{"formula": "Ge₃N₄", "sg": "P6₃/m", "case": "β-Si3N4-type structure, in tension along [2-1-10], other stresses relaxed", "xc": "DFT (r2SCAN)", "[0001] lateral strain at a longitudinal tensile strain of 1% [%]": -0.1, "[0001] lateral strain at a longitudinal tensile strain of 2.5% [%]": -0.3, "[0001] lateral strain at a longitudinal tensile strain of 5% [%]": -0.5, "[0001] lateral strain at a longitudinal tensile strain of 7.5% [%]": -0.7, "[0001] lateral strain at a longitudinal tensile strain of 10% [%]": -0.9, "[0001] lateral strain at a longitudinal tensile strain of 12.5% [%]": -1.0}